| Crystal | System | Theory | Remark | Result |
|---|---|---|---|---|
| O_i in a-Ga2O3 | charge -2, as an oxide ion, with O bonded to Ga at 1.85 Å, Ga at 1.91 Å, Ga at 1.94 Å | r2SCAN | a learned potential made the glass | highest harmonic wavenumber of the defect's atoms, with the host held 659 cm-1; Bader charge of that O -1.32 e |
| Cl_O in low-density a-InGaZnO4 (5.24 g/cm³) | charge +1, as a chloride ion, with Cl bonded to Ga at 2.28 Å, In at 2.84 Å | r2SCAN | a learned potential made the glass | highest harmonic wavenumber of the defect's atoms, with the host held 280 cm-1; Bader charge of that Cl -0.68 e |
| Cl on O's site in amorphous In2O3 | charge -1, as a chloride ion, with two electrons trapped near it, with Cl bonded to In at 2.48 Å, In at 2.53 Å, In at 2.85 Å | r2SCAN | a learned potential made the glass; the ion has left its site, so it's more like an interstitial near a neutral vacancy; in a larger cell the conduction band may take its electrons | highest harmonic wavenumber of the defect's atoms, with the host held 330 cm-1; Bader charge of that Cl -0.67 e |
| O-site Cl dopant in amorphous InGaZnO (In/Ga/Zn = 3/2/1) | charge +1, as a chloride ion, with Cl bonded to Ga at 2.34 Å, In at 2.60 Å, Ga at 2.60 Å, In at 2.70 Å | r2SCAN | a learned potential made the glass | highest harmonic wavenumber of the defect's atoms, with the host held 289 cm-1; Bader charge of that Cl -0.66 e |
| O-site Cl dopant in amorphous InGaZnO (In/Ga/Zn = 2/1/1) | charge -1, as a chloride ion, with two electrons trapped near it, with Cl bonded to Ga at 2.33 Å, Zn at 2.34 Å, Ga at 2.50 Å | r2SCAN | a learned potential made the glass | highest harmonic wavenumber of the defect's atoms, with the host held 280 cm-1; Bader charge of that Cl -0.63 e |
| F on O's site in amorphous In-Zn oxide (In:Zn = 1:2) | charge -1, as a fluoride ion, with two electrons trapped near it, with F bonded to Zn at 2.16 Å, In at 2.22 Å, In at 2.40 Å | r2SCAN | a learned potential made the glass; in a larger cell the conduction band may take its electrons | highest harmonic wavenumber of the defect's atoms, with the host held 335 cm-1; Bader charge of that F -0.82 e |
| O at an interstitial site in amorphous In-Zn oxide (In:Zn = 1:3 at. ratio) | charge -2, as an oxide ion, with O bonded to Zn at 1.95 Å, Zn at 2.02 Å, Zn at 2.04 Å, In at 2.27 Å | r2SCAN | a learned potential made the glass | highest harmonic wavenumber of the defect's atoms, with the host held 515 cm-1; Bader charge of that O -1.27 e |
| interstitial F in amorphous In-Ga-Zn oxide (In:Ga:Zn = 2:1:2) | charge -1, as a fluoride ion, with F bonded to Zn at 2.06 Å, In at 2.10 Å, Zn at 2.14 Å | r2SCAN | a learned potential made the glass | highest harmonic wavenumber of the defect's atoms, with the host held 438 cm-1; Bader charge of that F -0.80 e |
| O-site N dopant in amorphous InGaZnO (In/Ga/Zn = 3/1/1) | defect charge -1, nitride anion with one Zn–N bond of 1.93 Å and three In–N bonds of 2.05, 2.07 and 2.15 Å | r2SCAN | a learned potential made the glass | highest harmonic wavenumber of the defect's atoms, with the host held 685 cm-1; Bader charge of that N -1.51 e |
| interstitial F in amorphous In-Ga-Zn oxide (In:Ga:Zn = 1:3:6) | charge -1, as a fluoride ion, with F bonded to Zn at 2.11 Å, In at 2.15 Å, Zn at 2.35 Å | r2SCAN | a learned potential made the glass | highest harmonic wavenumber of the defect's atoms, with the host held 379 cm-1; Bader charge of that F -0.81 e |
| O-site F dopant in amorphous InGaZnO (In/Ga/Zn = 3/1/2) | charge -1, as a fluoride ion, with two electrons trapped near it, with F bonded to Zn at 1.96 Å, Zn at 2.07 Å, Ga at 2.10 Å | r2SCAN | a learned potential made the glass; in a larger cell the conduction band may take its electrons | highest harmonic wavenumber of the defect's atoms, with the host held 381 cm-1; Bader charge of that F -0.80 e |
| O at an interstitial site in amorphous In-Zn oxide (In:Zn = 1:1 at. ratio) | charge -2, as an oxide ion, with O bonded to Zn at 1.95 Å, Zn at 2.05 Å, In at 2.11 Å, In at 2.20 Å | r2SCAN | a learned potential made the glass | highest harmonic wavenumber of the defect's atoms, with the host held 543 cm-1; Bader charge of that O -1.28 e |
| F on O's site in amorphous In-Ga-Zn oxide (In:Ga:Zn = 1:3:2) | charge -1, as a fluoride ion, with two electrons trapped near it, with F bonded to Ga at 1.84 Å, Zn at 2.05 Å | r2SCAN | a learned potential made the glass; the ion has left its site, so it's more like an interstitial near a neutral vacancy | highest harmonic wavenumber of the defect's atoms, with the host held 487 cm-1; Bader charge of that F -0.80 e |
| Cl at an interstitial site in amorphous In-Ga oxide (In:Ga = 1:1 at. ratio) | charge -1, as a chloride ion, with Cl bonded to Ga at 2.51 Å, In at 2.74 Å, In at 2.79 Å | r2SCAN | a learned potential made the glass | highest harmonic wavenumber of the defect's atoms, with the host held 258 cm-1; Bader charge of that Cl -0.70 e |
| F on O's site in amorphous In-Ga-Zn oxide (In:Ga:Zn = 2:1:3) | charge -1, as a fluoride ion, with two electrons trapped near it, with F bonded to Zn at 1.92 Å, Zn at 2.03 Å | r2SCAN | a learned potential made the glass; in a larger cell the conduction band may take its electrons; the ion has left its site, so it's more like an interstitial near a neutral vacancy | highest harmonic wavenumber of the defect's atoms, with the host held 396 cm-1; Bader charge of that F -0.79 e |
| interstitial F in amorphous Ga-Zn oxide (Ga:Zn = 5:1) | charge -1, as a fluoride ion, with F bonded to Ga at 2.08 Å, Ga at 2.13 Å | r2SCAN | a learned potential made the glass | highest harmonic wavenumber of the defect's atoms, with the host held 314 cm-1; Bader charge of that F -0.81 e |
| interstitial F in amorphous In-Ga-Zn oxide (In:Ga:Zn = 1:2:1) | charge -1, as a fluoride ion, with F bonded to Ga at 1.97 Å, Ga at 2.02 Å | r2SCAN | a learned potential made the glass | highest harmonic wavenumber of the defect's atoms, with the host held 387 cm-1; Bader charge of that F -0.78 e |
| F-for-O substitution in amorphous In-Ga oxide with 3 In to every 1 Ga | charge state +1, F⁻ ion bound to Ga (2.11 Å), In (2.23 Å) and In (2.46 Å) | r2SCAN | a learned potential made the glass | highest harmonic wavenumber of the defect's atoms, with the host held 321 cm-1; Bader charge of that F -0.82 e |
| O-site F dopant in amorphous InGaZnO (In/Ga/Zn = 2/2/1) | charge -1, as a fluoride ion, with two electrons trapped near it, with F bonded to Ga at 1.85 Å, Ga at 2.16 Å | r2SCAN | a learned potential made the glass; in a larger cell the conduction band may take its electrons | highest harmonic wavenumber of the defect's atoms, with the host held 472 cm-1; Bader charge of that F -0.77 e |
| Cl at an interstitial site in amorphous Ga-Zn oxide (Ga:Zn = 1:2 at. ratio) | charge -1, as a chloride ion, with Cl bonded to Zn at 2.27 Å | r2SCAN | a learned potential made the glass | highest harmonic wavenumber of the defect's atoms, with the host held 250 cm-1; Bader charge of that Cl -0.69 e |
| F at an interstitial site in amorphous In-Zn oxide (In:Zn = 1:5 at. ratio) | q = -1, fluoride, d(F–Zn) = 1.94 Å, d(F–In) = 2.31 Å | r2SCAN | a learned potential made the glass | highest harmonic wavenumber of the defect's atoms, with the host held 378 cm-1; Bader charge of that F -0.80 e |
| Cl interstitial in amorphous In-Ga-Zn-O (In:Ga:Zn = 2:3:1) | charge -1, as a chloride ion, with Cl bonded to Zn at 2.30 Å, Zn at 2.41 Å, Ga at 2.58 Å | r2SCAN | a learned potential made the glass | highest harmonic wavenumber of the defect's atoms, with the host held 320 cm-1; Bader charge of that Cl -0.68 e |
| N-for-O substitution in amorphous In-Zn oxide with 5 In to every 1 Zn | charge -1, as a nitride ion, with N bonded to In at 2.08 Å, In at 2.14 Å, In at 2.31 Å, In at 2.33 Å | r2SCAN | a learned potential made the glass; in a larger cell the conduction band may take its electrons | highest harmonic wavenumber of the defect's atoms, with the host held 671 cm-1; Bader charge of that N -1.55 e |
| F-for-O substitution in amorphous Ga-Zn oxide with 1 Ga to every 1 Zn | charge -1, as a fluoride ion, with two electrons trapped near it, with F bonded to Ga at 1.83 Å | r2SCAN | a learned potential made the glass | highest harmonic wavenumber of the defect's atoms, with the host held 465 cm-1; Bader charge of that F -0.80 e |